Computed values

When gaseous La(OH)3⁻ (doublet, anion of: trihydroxolanthanum) is calculated with ωB97X-D3(BJ), the centre-to-ligand La–O distance is 2.225 Å and the O–La–O valence angle is 110 degrees.
When the reaction O-H* + MoO2(acac)2 → O-MoO(OH)(acac)2* (MoO2(acac)2 = bis(acetylacetonato)dioxomolybdenum) on non-crystalline TiO2 with 4.1 surface OH groups per square nanometer (10 Pa gas pressure, 1.46 nm² cell) is calculated with transition-state theory on rev-vdW-DF2//r2SCAN+rVV10 (remark: this method missed its lab check on sticking probabilities; a higher saddle may lie on the way; a lower path may exist; a lower, reacted state exists; one patch of a glass that a learned potential made; with estimated vibrations), the common logarithm of the forward reaction rate coefficient (per second, from the adsorbed state) at 250 °C is 1.3.
We ran harmonic transition-state theory on optB88-vdW//rev-vdW-DF2 on the reaction CHC* → CH* + C* on Si-terminated CoSi2(111) (remark: the same calculation in rev-vdW-DF2 missed its lab check on barriers; the surface itself rearranges) and found that its log10 kb (s⁻¹ per site, unit coverages) at 300 °C is 9.7.
When AlH2(N(CH3)2)* → AlH2* + N(CH3)2* on Al/Ir-terminated IrAl(110) is calculated with optB88-vdW//rev-vdW-DF2 (remark: the same calculation in rev-vdW-DF2 missed its lab check; a bond is so stretched that an adsorbate may be little more than its pieces), the transition-state energy relative to the adsorbed reactant is 0.93 eV.
We ran r2SCAN+rVV10 on rescaled r2SCAN geometries on a neutral Rh-site vacancy (V_Rh) in RhSi (#62) (μ_Rh taken from the elemental phase) (remark: not checked against measurements) and found that its E_f is 3.0 eV.
When a random distribution of Cl on the N sublattice of TiN (#225) (5.8 defects per 100 lattice sites, i.e. 12% of the N sublattice) is calculated with r2SCAN on PBEsol geometries, the g(EF), electronic density of states per atom at the Fermi level is 0.45 states/(eV atom).
We ran r2SCAN ΔSCF on r2SCAN+rVV10 geometries on an O atom (in CO; bonded to C) of reacted COS (split into CO (on Ir) and S (on Ir)) on clean Ir(111) (0.98 nm⁻² coverage) (remark: its lab check passed, but had no case like this; other products may be lower) and found that its O 1s binding energy (referenced to the Fermi level, calibrated to one measured line) is 532.13 eV.
We ran r2SCAN on r2SCAN+rVV10 geometries on intact adsorbed HF on bare amorphous Al2O3 (coverage 0.90 per nm²) (remark: one small patch, and a learned potential made the glass; at best metastable, as a reacted form is lower) and found that its ΔVL on adsorption with respect to the adsorbate-free substrate is -0.07 eV.